{"compound": "NiSi(010) slab with one N atom substituted at the Ni site 5.0 Å below its Ni/Si-terminated surface", "system": "N relaxes to an off-site position, axes chosen so that b < a < c", "method": "rev-vdW-DF2", "remark": "this method missed its lab check on pure metals", "substitution energy (N taken from gaseous NH3 minus 3/2 H2, Ni returned to ferromagnetic solid Ni) [eV]": 2.70}
{"compound": "electron-impact fragmentation of Sn(SH)3 gas into the positive ion Sn(SH)2⁺ and the negative ion SH⁻", "method": "r2SCAN-D4//ωB97X-D3(BJ)", "remark": "not checked against measurements", "thermochemical threshold energy at 0 K [eV]": 7.85}
{"compound": "a-Ta2O5 (4.7 OH/nm²)", "system": "reaction O-H* + MoCl5 → O-MoCl4* + HCl at a full inhibitor layer of ethanol (bound by EtOH + OH* → C2H5O* + H2O; 4.7 per nm²), less one molecule per cell,, surface cell area 1.27 nm²", "method": "r2SCAN+rVV10", "remark": "a surface atom is drawn up, over an unknown barrier; one patch of a glass that a learned potential made; the slab has a lower form", "reacting H-Cl distance at the transition state [Å]": 1.30, "reacting Mo-O distance at the transition state [Å]": 1.75, "reacting O-H distance at the transition state [Å]": 3.38, "reacting Mo-Cl distance at the transition state [Å]": 2.99}
{"compound": "SiCl3N(CH3)2 adsorbed on Co/Si-terminated CoSi2(110)", "method": "rev-vdW-DF2", "remark": "this method missed its lab check", "adsorption energy (negative if bound) [eV]": -0.71, "formation energy (against CH4(g), NH3(g), SiH4(g), HCl(g) and H2(g)) [eV]": -1.80}
{"compound": "rearranged form of α-cristobalite SiO2(101) with NH2, after replacing 1.2 NH2 per nm² by Cl", "system": "reaction NH2(surface) + HCl(g) → Cl(surface) + NH3(g), 1.63 nm² cell", "method": "HSE06//r2SCAN+rVV10", "remark": "not checked against measurements; the surface is metastable, as it has a lower form", "mean reaction energy (from zero up to this coverage) [eV]": -0.31, "mean reaction energy (from 0.6 per nm² up to this coverage) [eV]": -0.36}
{"compound": "TiSi2", "space_group": "#70", "system": "Mo replacing Si, element-rich limits at μi = μi(pure element) or where a vacancy formation energy reaches zero, other compounds neglected", "method": "PBEsol on r2SCAN geometries", "remark": "not checked against measurements", "solution energy (Ti-rich, Mo from bulk Mo) [eV]": 0.90, "solution energy (Si-rich, Mo from bulk Mo) [eV]": 1.91}
{"compound": "pseudomorphic Co on Pd(111)", "method": "rev-vdW-DF2", "remark": "the same calculation in r2SCAN+rVV10 missed its lab check on wetting", "energy per atom to add monolayer 1 from the unstrained bulk metal (negative if it wets) [eV]": 0.56, "energy per atom to add monolayer 2 from the unstrained bulk metal [eV]": 0.07, "energy per atom to add monolayer 3 from the unstrained bulk metal [eV]": 0.33, "change in surface energy from the first monolayer, against the bulk metal [J/m²]": 1.35, "binding energy per atom of the first monolayer against free atoms (positive if bound) [eV]": 4.61, "energy per atom to bury the first monolayer under the substrate's top layer [eV]": -0.52}
{"compound": "gas-phase reaction Zn(C2H5)F → ZnHF + C2H4", "method": "RPBE//PBE0-D3(BJ)", "remark": "the same calculation in ωB97M-V missed its lab check on main-group barriers", "activation enthalpy at 298 K (one step) [kJ/mol]": 224.9}